First-principles data

Ru(0001), with a quarter layer of O in hcp hollows (2×2), band of the C-H stretch of CH2 bonded to C and two Ru (the lower in wavenumber of 2 such; one mode per cell) at the reacting site after the step ZnEt2 → ZnEt* + Et*, 1.0 nm² cell by rev-vdW-DF2 (remark: not checked against measurements; the product may have lower forms) => IR intensity per cell from the dynamic dipole normal to the surface 2.2 km/mol
amorphous In-Zn oxide (In:Zn = 1:5), O atom (bonded to 1 In and 3 Zn at 1.93 to 2.10 Å), defect-free, quenched sample 6 by r2SCAN with semicore states (remark: such values missed their lab check; a learned potential made the glass) => ¹⁷O quadrupolar coupling constant C_Q 2.51 MHz
MgAl2O4 spinel in Fd-3m, Li on Al's site by HSE06 hybrid DFT => maximum stable charge state 1 e, lowest charge state that is stable -2 e
InSb (F-43m) with Sn on 6.25% of the In sites (9.0×10²⁰ cm⁻³), periodic array of neutral dopants, at the undoped r2SCAN+rVV10 lattice, no spin-orbit coupling by HSE06 on r2SCAN geometries (remark: this method missed its lab check) => computed ΔE_g (undoped host, same electron density, jellium background) -0.036 eV
formation of CH3N(CH2)NH2* and H* from (CH3)2NNH2* on the Mo(110) slab with Cp preadsorbed at a surface density of 2.3 nm⁻², supercell area of 1.75 nm² by harmonic transition-state theory on rev-vdW-DF2 (remark: this method missed its lab check on clean surfaces' barriers; any barrier to entering the layer is left out; may be too fast, as any rise to the separated fragments isn't counted) => log₁₀ of the reaction probability per gas-surface collision at 300 °C, without blocking by the layer 0.0
Ge(100)-(2×1), with one H on each dimer atom, O atom (bonded to 2 Ge of the surface) of reacted RuO4 (split into GeHO3Ru (with GeH from the slab, on Ge) and O (on Ge)), coverage 0.78 per nm² by r2SCAN ΔSCF on r2SCAN+rVV10 geometries (remark: its lab check passed, but had no case like this; other products may be lower) => O 1s BE (vs. E_vac of the adsorbate-free surface, one-point calibration to experiment) 534.36 eV
P42/nmc tetragonal HfO2, Ho on 18.8% of cation sites, compensating O vacancies on 4.69% of O sites, 0 GPa, Hf26Ho6O61 quasirandom supercell, single configuration by DFT (PBEsol) (remark: not checked against measurements; the tetragonal cell is distorted, and is tetragonal only on average; nearer to cubic than to tetragonal) => pseudocubic short-axis length 5.102 Å, intermediate pseudocubic lattice parameter 5.111 Å, largest pseudocubic lattice parameter 5.133 Å
HfO2/SiO2 on Si0.75Ge0.25(001) strained to Si, Si atom (bonded to 2 Si at 2.35 to 2.37 Å, 1 Ge at 2.39 Å and 1 Sb at 2.56 Å; bonded to the added Sb; 1.8 Å into the Si0.75Ge0.25 from the Si0.75Ge0.25/SiO2 interface at the channel's upper face) at a Si dangling bond (backed by one Ge, one O and one Si) with Sb in place of the Si (charge 0; 0.3 Å into the Si0.75Ge0.25 from the Si0.75Ge0.25/SiO2 interface at the channel's upper face) in a stack by HSE06 ΔSCF (remark: atoms' shifts narrowly missed their lab check; one small model of the interface; the alloy is an ordered stand-in; the frozen core made Si's shifts 12% too large in test molecules) => Si 2p core-level shift (CLS) from the mean binding energy inside the Si0.75Ge0.25 in the absence of the defect -0.09 eV
zinc-blende GaP in F-43m, H_i, charge +1, C3v symmetry, local vibrational mode: the 2nd highest of 4, 2-fold degenerate by r2SCAN meta-GGA => squared amplitude of the normalized mass-weighted eigenvector on a Ga atom close to the defect 0.02
Mn substituting for Al at the Σ9 (221)[1-10] symmetric tilt grain boundary in CsCl-type RuAl, 1.25 solute atoms per nm² by DFT (PBEsol) (remark: not checked against measurements; the solute's site lies off the boundary plane) => E_seg at the most stable site vs. the same site type in bulk RuAl (negative if bound) 0.07 eV
SnSSe (S-Sn-Se from the bottom) on SnS2 bilayer in AbC BcA stacking, site letters run upward, cations lowercase and anions uppercase, layers constrained to equal in-plane lattice constants by rev-vdW-DF2 with spin-orbit coupling (remark: not checked against measurements) => Γ-point valence band edge referenced to the upper vacuum level -5.902 eV, wavefunction weight on layer 1 from the bottom at the valence band edge E_v 0.00 %, wavefunction weight on layer 2 from the bottom at the valence band edge E_v 100 %, conduction band minimum at M relative to the top vacuum level -5.429 eV, wavefunction weight on layer 1 from the bottom at the conduction band edge E_c 40 %, wavefunction weight on layer 2 from the bottom at the conduction band edge E_c 60 %
alpha-Al2O3, Ca_Al–F_O complex, charge -1, spin 1/2, about C1 symmetry, nucleus: O with 4 Al at 1.82 to 2.04 Å, 2.03 Å from the atom with the most spin by HSE06 hybrid DFT (remark: this charge is never the stable one) => p-orbital spin population in the atom's PAW sphere 0.047 electrons
a single Ni adatom on Ni(111) under 3% of biaxial compression by r2SCAN+rVV10 (remark: not checked against measurements) => ΔE_hop, easy direction 0.098 eV
amorphous InGaZnO_x (In/Ga/Zn molar ratio 1/1/2), In atom (bonded to 5 O; 2.26 Å from the defect) at an O vacancy (charge +2; the missing O was bonded to 2 In and 2 Zn; nearest metals Zn at 1.8 Å, In at 2.3 Å, In at 2.3 Å, Zn at 2.8 Å and Ga at 3.3 Å) by r2SCAN meta-GGA (remark: such values missed their lab check, which had only other elements; a learned potential made the glass) => C_Q (e²qQ/h) of ¹¹⁵In 247 MHz, asymmetry parameter of the nuclear quadrupole interaction 0.56
short-circuited W(110)/Pca2_1-Hf0.5Zr0.5O2(001)/W(110) heterostructure, 8 cation monolayers, chemically ordered alloy, epitaxially strained bcc W, ideal abrupt monodomain, nonpolar reference cubic fluorite, Pt substituted for the electrode metal in the plane next to the film at the top interface, P pointing into the top interface by r2SCAN+rVV10 (remark: not checked against measurements; an electrode reconstructed) => out-of-plane polarisation at the film centre normalised to the bulk value 123 %
amorphous InGaZnO_x (In/Ga/Zn molar ratio 2/1/3), O atom (bonded to 3 In and 1 Ga at 1.91 to 2.30 Å), quenched, defect-free, sample ID 6 by r2SCAN with semicore states (remark: such values missed their lab check; a learned potential made the glass) => ¹⁷O quadrupolar coupling constant C_Q 2.99 MHz
otherwise hydrogen-terminated Si(110) surface, band of the Ge-H stretch of GeH3 bonded to Ge (one mode per cell) at the reacting site after the step Ge2H6(g) → GeH3* + GeH3* (at two bonded surface atoms (bare Si and bare Ge)), 1.3 nm² surface cell by DFT (PBEsol) (remark: not checked against measurements; the product may have lower forms; rough, from few k-points) => I_IR per cell (in-plane, x + y) 220 km/mol
TiN(100) surface, no adsorbates or surface termination groups, reaction N2H4 → NHNH2* + H* (dissociative adsorption), 1.16 nm² supercell by RPBE//r2SCAN+rVV10 (remark: not checked against measurements; its electronic state is in doubt) => binding energy before reaction (negative if bound) -0.27 eV, reaction energy relative to the separated reactants 0.49 eV, reaction energy relative to the separated reactants, product at the best site found -0.01 eV
wurtzite ZnO in P63mc, In_Zn–H_i complex, M_tot = 1 μ_B at q = +1, M_tot = 0 μ_B at q = 0, metastable state at q = 0 by DD-r2SCAN (remark: one charge is never the lowest (negative U); the pair isn't bound at some charges) => offset ΔQ of the potential energy curve minima for charge states +1 and 0 2.51 amu^½ Å, largest atomic displacement between the +1 and 0 charge states 0.29 Å
amorphous Ga2O3, Ga atom (with a share of the trapped electrons; neighbours O at 2.11, 2.17 and 2.18 Å; nearest metal Ga at 3.08 Å; 3.15 Å from the defect) at interstitial H (charge -1; as a hydroxyl; nearest metals Ga at 2.5 Å, Ga at 2.6 Å, Ga at 2.9 Å, Ga at 3.2 Å and Ga at 3.2 Å) by LAK on r2SCAN geometries (remark: such values missed their lab check; a learned potential made the glass; it may ionize in a larger cell; metals trap two of the electrons) => C_Q (e²qQ/h) of ⁷¹Ga 10.1 MHz, asymmetry parameter of the nuclear quadrupole interaction 0.87
alpha-quartz SiO2 in P3221, Hf on Si's site next to Hf on Si's site, charge -1, spin 1/2, about C1 symmetry, nucleus: O with 2 Hf at 1.93 to 1.97 Å, 1.97 Å from the atom with the most spin by HSE06 hybrid DFT => ¹⁷O isotropic hyperfine coupling constant -8.34 MHz, ¹⁷O dipolar hyperfine coupling T (A∥ = a_iso + 2T) -11.3 MHz, atomic spin population (Voronoi partitioning) 0.089 electrons, N_s↑ − N_s↓ in the atom's PAW sphere 0.001 electrons, p-orbital spin population in the atom's PAW sphere 0.037 electrons
H transfer to the surface (Si3H8* → SiH3SiHSiH3* + H*) on the Si-terminated TaSi2(10-12) slab with a preadsorbed I layer of 6.5 atoms nm⁻², supercell area of 1.53 nm² by optB88-vdW//rev-vdW-DF2 (remark: not checked against measurements; the surface itself rearranges; an adsorbed state may be short-lived; it may split as it lands; the layer rearranges into a higher form than its reference, and a lower one may exist; an adsorbate has partly split; the search may have missed a lower arrangement of the layer) => ΔE of reaction with adsorbates at infinite separation 1.16 eV
Hf(HBr)(NH2)Br3 on the Hf/N-terminated (100) surface of HfN by optB88-vdW//rev-vdW-DF2 (remark: the same calculation in rev-vdW-DF2 missed its lab check) => formation energy referenced to solid Hf and gas-phase HBr, NH3 and H2 -10.09 eV
gas-phase TS for protolytic formation of Ta(OH)3Cl2 from Ta(OH)2Cl3 and H2O with release of HCl, singlet reaction channel by ωB97X-D3(BJ) => imag. freq. (abs. value) 342 cm-1, Σq_Hirshfeld (atoms of reactant 1) 0.03 e
diffusion of the interstitial B along the coincidence interface of C54 TiSi2(001) with Si-terminated 3C-SiC(111), coincidence cell of 3:7 surface cells, in-plane misorientation 10.7°, SiC slab strained by 1.6% and 1%, a axis shortest and c axis longest by DFT (PBEsol) (remark: the same calculation in r2SCAN missed its lab check; an idealized interface) => migration barrier along [110] 1.78 eV, E_m in the plane, perpendicular to [110] 1.78 eV, migration barrier along the easiest direction, referenced to bulk 0.03 eV, migration barrier in the easiest direction minus the bulk's, plus the segregation energy -0.36 eV
C on Si's site near the interface of SiO2 on Si(001) (model 3), 1.4 Å from interface 2 in a-SiO2, coordinated by 4 O by HISS (remark: one site in one model; shallow levels aren't counted) => defect charge stable across the Si bandgap 0.00 e
zinc blende Zn0.67Mg0.33O doped with Hf on 4.17% of cation sites, charge-compensated by cation vacancies on 4.17% of cation sites, 0 GPa, Zn28Mg16Hf2O48 quasirandom supercell, single configuration by r2SCAN+rVV10 => average QTAIM atomic charge of Zn 1.26 e, average QTAIM atomic charge of Mg 1.73 e, average QTAIM atomic charge of Hf 2.62 e, average QTAIM atomic charge of O -1.42 e
lanthanum and molybdenum co-doped ZrO2, antipolar orthorhombic phase (Pbca), at 12.5% and 6.25% of cation sites, respectively, 0 GPa, Zr26La4Mo2O64 quasirandom supercell, single configuration by DFT (PBEsol) (remark: not checked against measurements) => relative energy (polar Pca2_1 phase = 0) 4.7 meV per formula unit
N vacancy near the interface of Si3N4 on the polar faces of Al0.25Ga0.75N, 1.5 Å into the amorphous Si3N4 from interface 1, the metal face, (0001), of Al0.25Ga0.75N against Si3N4, total charge +1, reaction: the N vacancy + H2 → 2 H on its cations by r2SCAN meta-GGA (remark: one path at one site in one model; the bonds that change differ from those named; not checked against measurements) => forward reaction barrier 0.54 eV, E_TS − E_FS 1.00 eV, ΔE_rxn -0.46 eV
otherwise hydrogen-covered AlN(0001) surface, reaction OH* + H* → H2O(g) (recombinative desorption) at two neighbouring top atoms (Al-OH and Al-H), 0.75 ML H coverage, 1.00 nm² surface cell by r2SCAN+rVV10 (remark: this method missed its lab check on barriers; a higher saddle may lie on the way) => activation energy E_a 2.25 eV, reverse reaction barrier relative to the adsorbed product state 0.22 eV, effective energy barrier including the desorption step (largest climb from any state to any later state) 4.02 eV
zirconium silicide ZrSi2 in Cmcm, chemical (antisite) disorder, long-range order parameter S = 0.49, with 1 fully ordered and 0 fully disordered, static lattice, directionally averaged by LDA + Kubo-Greenwood on PBEsol geometries (remark: not checked against measurements; the lattice partly rebuilt itself on relaxing; a cell changed shape, which a film might not allow; not fully relaxed) => electrical resistivity in the T → 0 limit 170 μΩ cm
protolytic ligand substitution of NbBr5(g) with (CH3)2NNH2(g) that produces Nb(CH3N(CH3)NH)Br4(g) and releases HBr(g) by ωB97X-D3(BJ) => Δ‡S at 298 K and 1 bar (singlet PES, referenced to separated reactants) -191.0 J/(mol K), zero-point energy correction to the activation enthalpy from separated reactants (singlet pathway) -9.0 kJ mol⁻¹